| Compound | Symmetry | System | Method | Result |
|---|---|---|---|---|
| monoclinic O3SnTi | No. 11 | In at the Sn position | r2SCAN+rVV10 with HSE06 band edges | number of unpaired spins in charge state +1 0.00; number of unpaired spins in charge state 0 1; number of unpaired spins in charge state -1 0.00 |
| Cu3TaTe3Se | R3m | (11-20) surface, ending in Te over half a plane of Cu and CuTaTeSe | r2SCAN+rVV10 | half the trace of the surface stress tensor (tensile positive) 0.1 N/m |